Simulation summary

optB86b-vdW run on Hf6NiGa2 (#189) finished: mean density of states in a window of roughly ±0.2 eV centred on EF = 1.060 states/eV per atom
r2SCAN meta-GGA run on LiMgPtSb (#216) finished: mean density of states in a window of roughly ±0.2 eV centred on EF = 0.086 states/eV per atom
OFR2 run on NiAuSn4 (#123) finished: mean density of states in a window of roughly ±0.2 eV centred on EF = 0.397 states/eV per atom
WC+SOC run on Mo2Ru (#139), on the lattice of Ta2Ru finished: mean density of states in a window of roughly ±0.2 eV centred on EF = 1.371 states/eV per atom, mean Fermi velocity ⟨vF⟩ = 3.706 10⁵ m/s
DFT-LDA run on CaAu4Sb2 (R-3m) finished: mean density of states in a window of roughly ±0.2 eV centred on EF = 0.238 states/eV per atom
r2SCAN meta-GGA run on CaTiGa (#129) finished: mean density of states in a window of roughly ±0.2 eV centred on EF = 0.577 states/eV per atom, polarization-averaged intraband plasma energy = 2.580 eV, in-plane Drude plasma frequency = 2.937 eV, unscreened plasma frequency along c = 1.650 eV, orientation-averaged ρλ product = 25.00 10⁻¹⁶ Ω m², ρ0λ within the basal plane = 19.12 10⁻¹⁶ Ω m²
DFT-LDA run on CaPtPb2O6 (#65) (remark: doubtful: the average over energy may be far from the value at the Fermi level itself, and can even change the other way) finished: mean density of states in a window of roughly ±0.2 eV centred on EF = 0.308 states/eV per atom
revTPSS run on YCoSi (#129) finished: mean density of states in a window of roughly ±0.2 eV centred on EF = 0.845 states/eV per atom, DOS spin polarization near EF = 8.33 %, maximum atom-resolved spin moment = 0.052 μ_B